{"compound": "bare Ru(0001)", "system": "reaction Hf(MeCp)2Me(OMe) → C14H19HfO* + H* (by C-H scission; Hf(MeCp)2Me(OMe) = methoxo(methyl)bis(methylcyclopentadienyl)hafnium) at a full inhibitor layer of butanal (bound by butanal → C4H7O* + ½ H2; 3.8 per nm²), less one molecule per cell,, 1.57 nm² cell, gas at 10 Pa", "method": "transition-state theory on rev-vdW-DF2//r2SCAN+rVV10", "remark": "not checked against measurements; assumes that the H is carried off; with estimated vibrations", "log10 of the net rate per site in s⁻¹, ignoring competing reactions (150 °C)": -4.5, "log10 of the net rate per site in s⁻¹, ignoring competing reactions (250 °C)": -4.5, "log10 of the net rate per site in s⁻¹, ignoring competing reactions (350 °C)": -4.5}
{"compound": "amorphous In-Ga-Zn oxide (In:Ga:Zn = 2:1:1)", "system": "O atom (neighbours In at 2.02 Å (which has 5 O), In at 2.14 Å (6 O), In at 2.14 Å (6 O)), defect-free, quenched sample 2", "method": "r2SCAN ΔSCF", "remark": "not checked against measurements; a learned potential made the glass", "core-level O 1s binding-energy shift (relative to its element's mean in the defect-free film) [eV]": -0.52}
{"compound": "beryllium–gallium neutral-atom pair in isolation", "system": "for the lowest state found, signed by the polarity of the gallium end", "method": "scalar-relativistic r2SCAN", "dipole moment (0.1 Å apart) [D]": -0.85, "dipole moment (0.125 Å apart) [D]": -0.61, "dipole moment (0.15 Å apart) [D]": -0.49, "dipole moment (0.2 Å apart) [D]": -0.58, "dipole moment (0.25 Å apart) [D]": -0.84, "dipole moment (0.3 Å apart) [D]": -1.11}
{"compound": "polar orthorhombic (Pca21) Hf0.5Zr0.5O2 with Gd on 6.25% of the cation sites and compensating vacancies on 1.56% of the O sites", "system": "clamped to the polar phase's (111) plane at +2% biaxial strain, in its own lowest orientation, one quasi-random Hf15Zr15Gd2O63 cell", "method": "r2SCAN", "remark": "not checked against measurements; 4f levels left out", "calculated band gap (counting any defect levels) [eV]": 3.88}